Calculated properties

## intermetallic Hf₂Ni₂Au (P4/mbm, No. 127)
SevenNet-l3i5 (machine-learned potential) results
c44: 46.26 GPa
Poisson's ratio (Voigt–Reuss–Hill average): 0.370
polycrystalline P-wave velocity: 4.021 km/s
transverse acoustic velocity vT in polycrystalline form: 1.824 km/s
elastic Debye temperature θD: 241.9 K

## calcium magnesium silver silicide CaMg₂AgSi (I4mm, No. 107)
SevenNet-0 (machine-learned potential) results
c44: 16.39 GPa
Poisson's ratio (Voigt–Reuss–Hill average): 0.336
polycrystalline P-wave velocity: 4.462 km/s
transverse acoustic velocity vT in polycrystalline form: 2.217 km/s
elastic Debye temperature θD: 261.8 K

## intermetallic Mg₄PdCu₂ (R3̄m, No. 166)
PET-OMat-S (machine-learned potential) results
c44: 31.57 GPa
Poisson's ratio (Voigt–Reuss–Hill average): 0.288
polycrystalline P-wave velocity: 4.659 km/s
transverse acoustic velocity vT in polycrystalline form: 2.542 km/s
elastic Debye temperature θD: 324.8 K

## Cu₃SiTe₄ (I4̄2m, No. 121)
PET-OMat-S (machine-learned potential) results
c44: 21.86 GPa
Poisson's ratio (Voigt–Reuss–Hill average): 0.367
polycrystalline P-wave velocity: 3.599 km/s
transverse acoustic velocity vT in polycrystalline form: 1.652 km/s
elastic Debye temperature θD: 186.7 K

## magnesium zirconium indium carbide MgZr₄InC₂ (P6̄m2, No. 187)
PET-OMat-S (machine-learned potential) results
c44: 34.25 GPa
Poisson's ratio (Voigt–Reuss–Hill average): 0.255
polycrystalline P-wave velocity: 5.331 km/s
transverse acoustic velocity vT in polycrystalline form: 3.056 km/s
elastic Debye temperature θD: 380.2 K

## intermetallic Ni₃Au (P6₃/mmc, No. 194), lattice parameters set to Ni₃In values
MACE-MPA-0 (machine-learned potential) results
c44: 50.26 GPa
Poisson's ratio (Voigt–Reuss–Hill average): 0.346
polycrystalline P-wave velocity: 4.093 km/s
transverse acoustic velocity vT in polycrystalline form: 1.988 km/s
elastic Debye temperature θD: 282.5 K

## barium copper phosphide BaCu₂P₂ (P4/nmm, No. 129)
PET-OMat-S (machine-learned potential) results
c44: 63.70 GPa
Poisson's ratio (Voigt–Reuss–Hill average): 0.274
polycrystalline P-wave velocity: 4.626 km/s
transverse acoustic velocity vT in polycrystalline form: 2.583 km/s
elastic Debye temperature θD: 324.1 K

## gadolinium uranium oxide Gd₆UO₁₂ (R3̄, No. 148)
MACE-MPA-0 (machine-learned potential) results
c44: 54.73 GPa
Poisson's ratio (Voigt–Reuss–Hill average): 0.324
polycrystalline P-wave velocity: 5.047 km/s
transverse acoustic velocity vT in polycrystalline form: 2.577 km/s
elastic Debye temperature θD: 348.9 K

## Cd2TiO4 (P4322)
MACE-MPA-0 (machine-learned potential) results
c44: 59.25 GPa
Poisson's ratio (Voigt–Reuss–Hill average): 0.359
polycrystalline P-wave velocity: 5.650 km/s
transverse acoustic velocity vT in polycrystalline form: 2.651 km/s
elastic Debye temperature θD: 372.9 K

## magnesium copper hafnium telluride MgCu₂HfTe₄ (I4̄2m, No. 121)
PET-OMat-S+D3(BJ) (machine-learned potential) results
c44: 12.20 GPa
Poisson's ratio (Voigt–Reuss–Hill average): 0.404
polycrystalline P-wave velocity: 3.323 km/s
transverse acoustic velocity vT in polycrystalline form: 1.332 km/s
elastic Debye temperature θD: 146.1 K

## FeNi6Ge (P4/mmm)
MACE-MPA-0 (machine-learned potential) results
c44: 116.7 GPa
Poisson's ratio (Voigt–Reuss–Hill average): 0.307
polycrystalline P-wave velocity: 5.951 km/s
transverse acoustic velocity vT in polycrystalline form: 3.143 km/s
elastic Debye temperature θD: 466.2 K

## intermetallic Ag₈Ga (I4/mmm, No. 139)
GGA-PBEsol results
c44: 45.33 GPa
Poisson's ratio (Voigt–Reuss–Hill average): 0.386
polycrystalline P-wave velocity: 3.856 km/s
transverse acoustic velocity vT in polycrystalline form: 1.664 km/s
elastic Debye temperature θD: 219.7 K

## hafnium titanium cobalt antimonide Hf₃Ti₃CoSb₂ (P6̄2m, No. 189)
PET-OMat-S (machine-learned potential) results
c44: 63.05 GPa
Poisson's ratio (Voigt–Reuss–Hill average): 0.288
polycrystalline P-wave velocity: 4.532 km/s
transverse acoustic velocity vT in polycrystalline form: 2.471 km/s
elastic Debye temperature θD: 306.2 K

## SnGe8C (R3m)
MACE-MPA-0 (machine-learned potential) results
c44: 24.88 GPa
Poisson's ratio (Voigt–Reuss–Hill average): 0.302
hardness (Vickers, empirical estimate): 4.277 GPa
polycrystalline P-wave velocity: 4.343 km/s
transverse acoustic velocity vT in polycrystalline form: 2.313 km/s
elastic Debye temperature θD: 273.2 K

## NpNi2 (R-3m)
PET-OMat-S (machine-learned potential) results
remark: doubtful: it relaxed to a cell whose proportions differ from the given one's by over 8%
c44: 39.73 GPa
Poisson's ratio (Voigt–Reuss–Hill average): 0.360
polycrystalline P-wave velocity: 3.808 km/s
transverse acoustic velocity vT in polycrystalline form: 1.783 km/s
elastic Debye temperature θD: 245.5 K

## PbCu₂Hf₂SiAs₂ (P4̄m2, No. 115)
PET-OMat-S (machine-learned potential) results
c44: 45.63 GPa
Poisson's ratio (Voigt–Reuss–Hill average): 0.314
polycrystalline P-wave velocity: 4.235 km/s
transverse acoustic velocity vT in polycrystalline form: 2.204 km/s
elastic Debye temperature θD: 282.4 K

## Al₂Ga₂As₃Sb (R3m, No. 160)
PET-MAD-S 1.6 (machine-learned potential) results
c44: 32.60 GPa
Poisson's ratio (Voigt–Reuss–Hill average): 0.252
hardness (Vickers, empirical estimate): 5.455 GPa
polycrystalline P-wave velocity: 4.875 km/s
transverse acoustic velocity vT in polycrystalline form: 2.807 km/s
elastic Debye temperature θD: 319.8 K

## molybdenum ruthenium silicide MoRu₅Si₄ (P4/mmm, No. 123)
r2SCAN meta-GGA results
c44: 83.15 GPa
Poisson's ratio (Voigt–Reuss–Hill average): 0.318
polycrystalline P-wave velocity: 6.895 km/s
transverse acoustic velocity vT in polycrystalline form: 3.560 km/s
elastic Debye temperature θD: 507.6 K

## intermetallic Sr₃ScPt₄ (P4/mmm, No. 123)
r2SCAN meta-GGA results
c44: 26.15 GPa
Poisson's ratio (Voigt–Reuss–Hill average): 0.314
polycrystalline P-wave velocity: 3.393 km/s
transverse acoustic velocity vT in polycrystalline form: 1.767 km/s
elastic Debye temperature θD: 208.1 K

## intermetallic Mn₂CdGa (P4/mmm, No. 123)
SevenNet-l3i5 (machine-learned potential) results
c44: 46.64 GPa
Poisson's ratio (Voigt–Reuss–Hill average): 0.322
polycrystalline P-wave velocity: 3.969 km/s
transverse acoustic velocity vT in polycrystalline form: 2.034 km/s
elastic Debye temperature θD: 272.2 K

## ScBaGeF (P4/nmm, No. 129)
PET-MAD-S 1.6 (machine-learned potential) results
c44: 19.70 GPa
Poisson's ratio (Voigt–Reuss–Hill average): 0.288
polycrystalline P-wave velocity: 4.165 km/s
transverse acoustic velocity vT in polycrystalline form: 2.274 km/s
elastic Debye temperature θD: 256.1 K

## ZnHg₃Se₂Te₂ (R3m, No. 160)
GGA-PBEsol results
c44: 14.03 GPa
Poisson's ratio (Voigt–Reuss–Hill average): 0.352
polycrystalline P-wave velocity: 3.047 km/s
transverse acoustic velocity vT in polycrystalline form: 1.456 km/s
elastic Debye temperature θD: 156.8 K

## ordered GaSe₀.₆₂₅S₀.₃₇₅ (P3m1, No. 156)
MACE-MPA-0+D3(BJ) (machine-learned potential) results
c44: 12.32 GPa
Poisson's ratio (Voigt–Reuss–Hill average): 0.259

## YScAu2Si2 (P3m1)
PET-MAD-S 1.6 (machine-learned potential) results
c44: 63.61 GPa
Poisson's ratio (Voigt–Reuss–Hill average): 0.285
polycrystalline P-wave velocity: 4.514 km/s
transverse acoustic velocity vT in polycrystalline form: 2.477 km/s
elastic Debye temperature θD: 307.8 K

## SrFeSn2Ge (I4mm)
PET-OMat-S (machine-learned potential) results
c44: 20.84 GPa
Poisson's ratio (Voigt–Reuss–Hill average): 0.296
polycrystalline P-wave velocity: 3.836 km/s
transverse acoustic velocity vT in polycrystalline form: 2.064 km/s
elastic Debye temperature θD: 239.2 K

## cesium thallium tin fluoride CsTlSnF₆ (P312, No. 149)
SevenNet-l3i5 (machine-learned potential) results
c44: 6.36 GPa
Poisson's ratio (Voigt–Reuss–Hill average): 0.356
polycrystalline P-wave velocity: 2.271 km/s
transverse acoustic velocity vT in polycrystalline form: 1.073 km/s
elastic Debye temperature θD: 123.6 K

## intermetallic Zr₂PdCu (P4/mmm, No. 123)
PET-OMAD-S (machine-learned potential) results
c44: 42.63 GPa
Poisson's ratio (Voigt–Reuss–Hill average): 0.431
polycrystalline P-wave velocity: 4.241 km/s
transverse acoustic velocity vT in polycrystalline form: 1.474 km/s
elastic Debye temperature θD: 192.7 K

## calcium copper mercury phosphide Ca₃Cu₂Hg₂P₄ (P3̄m1, No. 164)
GGA-PBEsol results
c44: 25.81 GPa
Poisson's ratio (Voigt–Reuss–Hill average): 0.278
polycrystalline P-wave velocity: 4.481 km/s
transverse acoustic velocity vT in polycrystalline form: 2.487 km/s
elastic Debye temperature θD: 305.3 K

## MgTlSbBr₆ (P312, No. 149)
PET-OMAD-S (machine-learned potential) results
c44: 7.50 GPa
Poisson's ratio (Voigt–Reuss–Hill average): 0.343
polycrystalline P-wave velocity: 2.322 km/s
transverse acoustic velocity vT in polycrystalline form: 1.134 km/s
elastic Debye temperature θD: 117.2 K

## cobalt tungsten antimonide CoWSb₂ (P6₃/mmc, No. 194)
PET-OMat-S (machine-learned potential) results
c44: 106.0 GPa
Poisson's ratio (Voigt–Reuss–Hill average): 0.328
polycrystalline P-wave velocity: 4.335 km/s
transverse acoustic velocity vT in polycrystalline form: 2.193 km/s
elastic Debye temperature θD: 276.2 K

## intermetallic FePd₆Cu (P4/mmm, No. 123)
EAM (force field) results
c44: 79.18 GPa
Poisson's ratio (Voigt–Reuss–Hill average): 0.368
polycrystalline P-wave velocity: 4.823 km/s
transverse acoustic velocity vT in polycrystalline form: 2.204 km/s
elastic Debye temperature θD: 306.3 K

## intermetallic FeCo₄Mn (P6/mmm, No. 191)
PET-OMat-S (machine-learned potential) results
remark: doubtful: the cell is unstable against strain in DFT
c44: 38.46 GPa
Poisson's ratio (Voigt–Reuss–Hill average): 0.266
polycrystalline P-wave velocity: 4.871 km/s
transverse acoustic velocity vT in polycrystalline form: 2.750 km/s
elastic Debye temperature θD: 407.5 K